DFT results

ωB97M(2)//PBE0-D3(BJ) predicts that the gas-phase reaction Ti(OtBu)4 + H2 → TiH(OtBu)3 + tBuOH (remark: not checked against measurements) has a ΔH_298K for the reaction of 147.4 kJ mol⁻¹.

ωB97M-V//r2SCAN+rVV10 gives the reaction O-H* + HfCp(NMe2)3 → O-Hf(C5H5)(NMe2)2* + HNMe2 (HfCp(NMe2)3 = (cyclopentadienyl)tris(dimethylamido)hafnium) at a full inhibitor layer of bis(dimethylamino)dimethylsilane (bound by SiMe2(NMe2)2 + H* → SiC4H12N* + C2H7N; 1.7 per nm²), less one molecule per cell, on amorphous HfO2 with 6.7 OH per nm² (1.19 nm² cell) (remark: not checked against measurements; one patch of a glass that a learned potential made) an energy change of reaction from isolated reactants to adsorbed products of -1.76 eV and a reaction energy to the fully separated products, referenced to the separated reactants of -1.32 eV.

r²SCAN gives Al on Ga's site with added H near the interface of amorphous Al2O3 on amorphous InGaZnO4 (0.4 Å into the amorphous InGaZnO4 from interface 1) (remark: one site in one model; not checked against measurements) a passivation energy with respect to molecular H2 for E_F at midgap of amorphous InGaZnO4 (exothermic < 0) of -2.05 eV.

HSE06 ΔSCF on r2SCAN+rVV10 geometries predicts that a surface Zr atom (bonded to 6 O, and to N of the adsorbate; 1.5 Å below the adsorbate-free surface's top heavy atom; one of 2 alike) beside the adsorbed product of the step O-Zr(NMe2)3* + O3 → O-Zr(NMe2)2(NMeCH2-OOOH)* (earlier: Zr(NMe2)4 binds at O-H and loses NMe2 as HNMe2) on hydroxylated m-ZrO2(-111) slab with 4.5 bridge-bonded OH per nm² of surface (coverage 0.75 × 10¹⁴ cm⁻²) (remark: its lab check passed, but had no case like this; the product may have lower forms; less sure for a transition metal in a compound) has an E_B(Zr 3d5/2) − E_B(substrate Zr 3d5/2) of -0.04 eV.

r²SCAN gives cubic W (Im-3m, no. 229) (under [100] uniaxial tensile stress) a lowest phonon frequency at 12.5% tensile strain (small-supercell wavevectors, translational modes excluded, negative if imaginary) of 2.27 THz.

r2SCAN+rVV10 predicts that a surface Rh atom (bonded to 9 Rh, and to C of the adsorbate; 0.1 Å above the adsorbate-free surface's top heavy atom) beside intact adsorbed acetone on adsorbate-free Rh(111) (coverage 1.01 × 10¹⁴ cm⁻²) has a Rh-Rh bond length (min) of 2.65 angstrom, a maximum bond distance r_max(Rh–Rh) of 2.74 angstrom and a Rh(surface)-C(adsorbate) bond distance of 2.09 angstrom.

rev-vdW-DF2 gives NH2 on Mo(321) with 9.0 preadsorbed C atoms per nm² (in-plane cell area 1.11 nm²) (remark: the surface itself rearranges; the layer rearranges into a higher form than its reference, and a lower one may exist; the search may have missed a lower arrangement of the layer; may include a further rebuilding of the surface) a Bader net charge Q_ads of -0.49 e, a work function shift upon adsorption of -0.39 eV and an upper end of the adsorbate's harmonic vibrational spectrum of 3415 cm^-1.

In experiments on C (diamond, Fd-3m) at ambient pressure, a = 3.567 Å (298 K, natural specimen, X-ray diffraction). GGA-PBEsol predicts that C (Fd-3m) (under a constant hydrostatic pressure of 8 GPa) has a lattice parameter along the a axis of 3.534 angstrom.

transition-state theory on HSE06-D3(BJ)//r2SCAN+rVV10 gives H2 adsorbed on model native oxide of W: a-WO3, 4.1 OH nm⁻² (A = 1.46 nm², P = 10 Pa) (remark: not checked against measurements; one patch of a glass that a learned potential made) a log10 of the equilibrium site occupancy (fraction of sites) by the intact molecule at 250 °C, neglecting reactions of -7.8.

r2SCAN+rVV10 gives a gain peak (mostly the C-H stretch of CH3 bonded to N; the higher in wavenumber of 2 such) in the infrared difference spectrum (after less before, reacting groups only, field normal to the surface, 20 cm-1 line width) of the step N-H* + Hf(NMe2)4 → N-Hf(NMe2)3* + HNMe2 on β-Si3N4(0001) with 6.0 NH2 and 6.0 NH per nm² (1.5 nm² cell) (remark: not checked against measurements; the product may have lower forms) a gain in integrated IR intensity per cell, taken as that of one line of matching height of 15 km/mol.

scalar-relativistic CCSD(T) predicts that the He + Co system (two neutral atoms in free space) (head-on approach along the lowest potential curve found, at the stated c.m. energy) (remark: not checked against measurements) has a minimum approach distance at an energy of 3 eV of 1.247 angstrom, a minimum approach distance at an energy of 10 eV of 0.975 angstrom, a minimum approach distance at an energy of 30 eV of 0.757 angstrom, a minimum approach distance at an energy of 100 eV of 0.530 angstrom, a minimum approach distance at an energy of 300 eV of 0.3623 angstrom and a minimum approach distance at an energy of 1000 eV of 0.2203 angstrom.

r2SCAN+rVV10 predicts that the reaction O-H* + SnMe4 → O-SnMe3* + CH4 (first ligand exchange) on hydroxylated (010) surface of β-Ga2O3 with terminal and bridging OH densities of 5.8 and 5.8 nm⁻², respectively (A = 1.37 nm² per surface cell) has a formed Sn-O bond length in the final state (FS) of 2.00 angstrom.